Computed values

Within r²SCAN, Lu3MgCo2 (P4/mmm) is found to have a maximum local magnetic moment of 1.32 Bohr magnetons, a net magnetization of 0.11 T, an abs((N_↑ − N_↓)/(N_↑ + N_↓)) at E_F of 46 % and an energy by which FM order is favored over the best competing order of 12 meV per magnetic atom.

Zr3BN (Cmcm) was studied in r²SCAN, where its net magnetization equals 0.00 μB per atom.